We ran DFT-r2SCAN on monoclinic IrBa₃LiO₆ (C2/c, monoclinic) and found that its EFG V_zz (Ir) is 19.7 ×10²¹ V/m² and its EFG asymmetry (Ir) is 0.19.
When Y2IrP (Amm2) is calculated with DFT-r2SCAN, the EFG V_zz (Ir) is 29.1 ×10²¹ V/m², the EFG asymmetry (Ir) is 0.14, the magnitude of e²qQ/h at the Ir site is 574 MHz and the highest nuclear quadrupole resonance frequency of iridium is 288 MHz.
We ran DFT-r2SCAN on Co2Ni3Ir (Cmmm) and found that its EFG V_zz (Ir) is -2.20 ×10²¹ V/m² and its EFG asymmetry (Ir) is 0.04.
We ran r2SCAN+rVV10 on rhombohedral Y₂LaP (R3̄m, rhombohedral) and found that its EFG V_zz (La) is -15.9 ×10²¹ V/m², its EFG asymmetry (La) is 0.00, its magnitude of e²qQ/h at the La site is 79.2 MHz, its highest nuclear quadrupole resonance frequency of lanthanum is 17.0 MHz, its EFG V_zz (Y) is -1.58 ×10²¹ V/m² and its EFG asymmetry (Y) is 0.00.
We ran r2SCAN+rVV10 on orthorhombic Au₂Cs₂GeS₄ (Fddd, orthorhombic) and found that its EFG V_zz (Au) is -52.6 ×10²¹ V/m² and its EFG asymmetry (Au) is 0.39.
We ran DFT-r2SCAN on orthorhombic Hg₂K₃ (Immm, orthorhombic) and found that its EFG V_zz (Hg) is 7.46 ×10²¹ V/m², its EFG asymmetry (Hg) is 0.59, its magnitude of e²qQ/h at the Hg site is 69.8 MHz and its highest nuclear quadrupole resonance frequency of mercury is 36.9 MHz.
When tetragonal PtPdY₂ (P4/mmm, tetragonal) is calculated with DFT-r2SCAN, the EFG V_zz (Pt) is 2.13 ×10²¹ V/m² and the EFG asymmetry (Pt) is 0.00.
When tetragonal IrRh₃ (I4/mmm, tetragonal) is calculated with DFT-r2SCAN, the EFG V_zz (Ir) is -0.46 ×10²¹ V/m², the EFG asymmetry (Ir) is 0.00, the magnitude of e²qQ/h at the Ir site is 9.17 MHz and the highest nuclear quadrupole resonance frequency of iridium is 4.59 MHz.